Computed values

With PW91, we obtain for Si2CGe [P3m1] an average DOS within approximately ±0.2 eV of the Fermi level of 0.207 states/eV per atom.
Calculations on MgPbSeTe [R3m] with PET-OMat-S (machine-learned potential) yield an elastic stiffness constant C44 of 25.93 GPa, a Hill-averaged Poisson ratio of 0.280, a speed of sound (longitudinal, polycrystalline) of 3.402 km s⁻¹, a transverse elastic wave velocity in the polycrystal of 1.880 km s⁻¹ and a Debye temperature (elastic) of 205.0 K.